Y2GeSiO7 in Cm / PBE / mean electron effective mass: 0.48 m_e
HfTiSi2 in P21/m, +2% biaxial strain in the (100) plane / PBEsol / density of states within about 0.2 eV of the Fermi level: 0.292 states/eV per atom / energy relative to the unstrained cell: 12.42 meV/atom / mean in-plane stress, positive in tension: 5.987 GPa
scandium gallium nitride (Sc6GaN7) in Immm, biaxial ε∥ = +1%, (001) plane / SevenNet-l3i5 (machine-learned potential) / energy relative to the unstrained cell: 2.920 meV/atom / mean in-plane stress, positive in tension: 4.082 GPa
CuIn in Pm-3m, on the lattice of AgIn / PBE / density of states within about 0.2 eV of the Fermi level: 0.445 states/eV per atom / mean Fermi velocity: 11.15 10⁵ m/s / elastic constant C11: 20.06 GPa / elastic constant C12: 19.49 GPa / elastic constant C44: -10.85 GPa
Al2CO in P-6m2 / PBEsol / lowest optical phonon at the zone centre (negative if imaginary): 300.1 cm⁻¹ / mean electronic relative permittivity: 5.297 / long-wavelength refractive index (mean over directions): 2.301; vs lab value: Al2CO (hexagonal, P63mc): refractive index = 2.16 (at 589 nm, along c)
AsMn2SbO6 in R3m / PBEsol / net magnetic moment: 0.80 μB/atom
HfSiC2 in P63mc / PBEsol / mean electron effective mass: 0.31 m_e
tin silicide (SnSi3) in P-4m2, +2% biaxial strain parallel to (110), zero out-of-plane strain / PBE (remark: doubtful: the gap is so narrow that the bands may be inverted) / hole mass (harmonic mean over directions): 0.123 m_e